When the reaction Rh(CH2CHCH2)(CO)2* → Rh(CO)2* + CH2CHCH2* on Si-terminated MnP-type RhSi(011) (axes b < a < c) precovered with 7.6 I per nm² (1.58 nm² cell) is calculated with r2SCAN+rVV10//rev-vdW-DF2 (remark: the same calculation in rev-vdW-DF2 missed its lab check on clean surfaces' barriers; an adsorbed state may be short-lived; the surface itself rearranges; the layer rearranges into a higher form than its reference, and a lower one may exist; only an estimate, as no saddle converged), the forward barrier E_a,fwd, referenced to the adsorbed reactant is 2.74 eV.
When the reaction Si2Cl6* → SiCl2SiCl3* + Cl* on Si-terminated PtSi(011) (axes b < a < c) precovered with 3.8 CH2CHCH2 per nm² (1.58 nm² cell) is calculated with rev-vdW-DF2 (remark: this method missed its lab check on clean surfaces' barriers; the barrier may be too high, as the path starts above the reactants' lowest state; the barrier may be too low, as DFT didn't follow the whole path), the forward barrier E_a,fwd, referenced to the adsorbed reactant is 1.22 eV and the transition-state energy relative to the gas-phase reactant is 0.61 eV.
We ran RPBE//rev-vdW-DF2 on the reaction Ru(cymene)(tmm)* → Ru(cyclo[C(C(CH3)2)CHCHC(CH3)CHCH])(tmm)* + H* on Ru(0001) precovered with 7.5 O per nm² (1.59 nm² cell, cymene: p-cymene, tmm: trimethylenemethane) (remark: the barrier may be too high, as the path starts above the reactants' lowest state; the reactant is unbound in this method, so this means little) and found that its forward barrier E_a,fwd, referenced to the adsorbed reactant is 2.44 eV.
When the surface reaction HCOOH_ads → CHOH_ads + O_ads on single-crystal Rh(100) is calculated with optB88-vdW//rev-vdW-DF2 (remark: the same calculation in rev-vdW-DF2 missed its lab check), the forward barrier E_a,fwd, referenced to the adsorbed reactant is 0.87 eV and the transition-state energy relative to the gas-phase reactant is 0.04 eV.
When the surface reaction CH3NCH2_ads → CH3NCH_ads + H_ads on single-crystal Pt(111) is calculated with rev-vdW-DF2 (remark: this method missed its lab check), the forward barrier E_a,fwd, referenced to the adsorbed reactant is 0.63 eV and the transition-state energy relative to the gas-phase reactant is -1.00 eV.
When the reaction Al(CH3CH(CH2)CH3)2(Cp)* → Al(CH3CH(CH2)CH3)(Cp)* + CH3CH(CH2)CH3* on Al/Cu-terminated η2-CuAl(001) (axes b < c < a) is calculated with RPBE//rev-vdW-DF2 (remark: an adsorbate's ring lies on the surface, and has nearly left its metal; the reactant is unbound in this method, so this means little; the top lies below the separated reactants or products), the forward barrier E_a,fwd, referenced to the adsorbed reactant is -0.11 eV.
We ran rev-vdW-DF2 on Al(CH3)2Cl* ⟶ Al(CH3)Cl* + CH3* on Al/Co-terminated CoAl(110) with a CO areal density of 6.6 per nm² (0.91 nm² cell) (remark: this method missed its lab check on clean surfaces' barriers; the saddle has no imaginary mode on a rigid slab; the layer rearranges into a higher form than its reference, and a lower one may exist) and found that its forward barrier E_a,fwd, referenced to the adsorbed reactant is 0.27 eV and its transition-state energy relative to the gas-phase reactant is -0.76 eV.
When the reaction Al(iPr-amd)(C2H5)2* → Al(iPr-amd)(C2H5)* + C2H5* on Al-terminated NiAl(100) (iPr-amd: N,N'-diisopropylacetamidinate) is calculated with optB88-vdW//rev-vdW-DF2 (remark: the same calculation in rev-vdW-DF2 missed its lab check; a bond is so stretched that an adsorbate may be little more than its pieces), the forward barrier E_a,fwd, referenced to the adsorbed reactant is 0.34 eV.
When the decomposition of chemisorbed or physisorbed SiHI to surface-bound SiI and H on Co/Si-terminated CoSi2(110) is calculated with RPBE//rev-vdW-DF2 (remark: the top lies below the separated reactants or products), the forward barrier E_a,fwd, referenced to the adsorbed reactant is -0.04 eV.
We ran optB88-vdW//rev-vdW-DF2 on the reaction Mo(PhEt)2* → Mo(cyclo[C(CHCH3)CHCHCHCHCH])(PhEt)* + H* on Mo(110) precovered with 4.6 H per nm² (1.75 nm² cell, PhEt: ethylbenzene) (remark: the same calculation in rev-vdW-DF2 missed its lab check on clean surfaces' barriers) and found that its forward barrier E_a,fwd, referenced to the adsorbed reactant is 0.44 eV.
We ran rev-vdW-DF2 on the decomposition of chemisorbed or physisorbed Hf(NH3)I4 to surface-bound Hf(NH2)I4 and H on Hf/N-terminated HfN(100) (remark: this method missed its lab check; a much lower path may exist) and found that its forward barrier E_a,fwd, referenced to the adsorbed reactant is 1.71 eV.
When the splitting of surface-bound Al(CH3)2Cl into surface-bound Al(CH3)2 and Cl on the Al/Ir-terminated (110) face of IrAl already carrying 2.9 CH2CHCH2 adsorbates per square nanometer (1.02 nm² cell) is calculated with RPBE//rev-vdW-DF2 (remark: the layer rearranges into a higher form than its reference, and a lower one may exist), the forward barrier E_a,fwd, referenced to the adsorbed reactant is 1.35 eV and the transition-state energy relative to the gas-phase reactant is 1.22 eV.
We ran RPBE//rev-vdW-DF2 on the decomposition of surface-bound SiI2CH3 to surface-bound SiICH3 and I on Si-terminated ZrSi2(021) (c < a < b) and found that its forward barrier E_a,fwd, referenced to the adsorbed reactant is 0.35 eV.
When the splitting of surface-bound Si3H8 into surface-bound SiH3SiHSiH3 and H on the Co/Si-terminated (100) face of CoSi already carrying 4.3 PF3 adsorbates per square nanometer (1.17 nm² cell) is calculated with optB88-vdW//rev-vdW-DF2 (remark: the same calculation in rev-vdW-DF2 missed its lab check on clean surfaces' barriers; further bonds break past the saddle), the forward barrier E_a,fwd, referenced to the adsorbed reactant is 1.43 eV and the transition-state energy relative to the gas-phase reactant is 0.18 eV.
When the reaction Ir(CH2CHCHCH2)(Cp)* → Ir(CH2CHCHCH2)* + (Cp)* on Ir(211) precovered with 7.7 O per nm² (1.82 nm² cell) is calculated with r2SCAN+rVV10//rev-vdW-DF2 (remark: the same calculation in rev-vdW-DF2 missed its lab check on clean surfaces' barriers; the barrier may be too high, as the path starts above the reactants' lowest state; DFT didn't follow the whole path), the forward barrier E_a,fwd, referenced to the adsorbed reactant is 1.68 eV and the transition-state energy relative to the gas-phase reactant is -1.36 eV.
We ran rev-vdW-DF2 on the reaction Ni(iPr-dad)2* → Ni(iPr-dad)* + iPr-dad* on Ni/Si-terminated NiSi(111) precovered with 2.6 Si per nm² (1.54 nm² cell, iPr-dad: 1,4-diisopropyl-1,4-diazabutadiene) (remark: this method missed its lab check on clean surfaces' barriers; the saddle has no imaginary mode on a rigid slab; the surface itself rearranges; DFT didn't follow the whole path) and found that its forward barrier E_a,fwd, referenced to the adsorbed reactant is 0.54 eV and its transition-state energy relative to the gas-phase reactant is -1.26 eV.
When the conversion of cyclo[CH(SiH2)CHCHCHCH]* to cyclo[CH(SiH)CHCHCHCH]* plus H* on the (210)-oriented, Si-terminated HfSi slab (axes b < c < a) is calculated with optB88-vdW//rev-vdW-DF2 (remark: the same calculation in rev-vdW-DF2 missed its lab check), the forward barrier E_a,fwd, referenced to the adsorbed reactant is 0.32 eV.
We ran rev-vdW-DF2 on COH* → CO* + H* on the Si/Ti-terminated C54-TiSi2(131) surface (lattice parameters a < b < c) (remark: this method missed its lab check) and found that its forward barrier E_a,fwd, referenced to the adsorbed reactant is 0.64 eV.
When the reaction Al(CH3CH(CH2)CH3)(N(CH3)2)* → Al(N(CH3)2)* + CH3CH(CH2)CH3* on Al-terminated D023-ZrAl3(110) is calculated with rev-vdW-DF2 (remark: this method missed its lab check), the forward barrier E_a,fwd, referenced to the adsorbed reactant is 0.83 eV.
We ran optB88-vdW//rev-vdW-DF2 on the reaction Ru(acac)3* → Ru(acac)2* + acac* on Al-terminated RuAl(100) precovered with 11.2 H per nm² (1.61 nm² cell, acac: acetylacetonate) (remark: the same calculation in rev-vdW-DF2 missed its lab check on clean surfaces' barriers) and found that its forward barrier E_a,fwd, referenced to the adsorbed reactant is 0.67 eV.
We ran rev-vdW-DF2 on the reaction CHCHC* → CHC* + CH* on Al-terminated Ni2Al3(10-11) (remark: this method missed its lab check; a much lower path may exist) and found that its forward barrier E_a,fwd, referenced to the adsorbed reactant is 1.45 eV.
We ran r2SCAN+rVV10//rev-vdW-DF2 on the ring opening of adsorbed cyclo[CH(CH3)CH2N(CH3)2SiHO] to SiHOCH(CH2N(CH3)2)(CH3)* on Ni(111) (remark: the same calculation in rev-vdW-DF2 missed its lab check; only an estimate, as no saddle converged) and found that its forward barrier E_a,fwd, referenced to the adsorbed reactant is 0.40 eV.
We ran optB88-vdW//rev-vdW-DF2 on the step Mo(N(CH3)2)3(NH3)* -> Mo(N(CH3)2)3(NH2)* + H* on the Mo/N-terminated β-Mo2N(001) slab (remark: the same calculation in rev-vdW-DF2 missed its lab check; the barrier may be too low, as DFT didn't follow the whole path) and found that its forward barrier E_a,fwd, referenced to the adsorbed reactant is 1.08 eV.
We ran rev-vdW-DF2 on the reaction SiH2OH* → SiH2* + OH* on Mo/Si-terminated tetragonal MoSi2(110) (remark: this method missed its lab check) and found that its forward barrier E_a,fwd, referenced to the adsorbed reactant is 0.68 eV.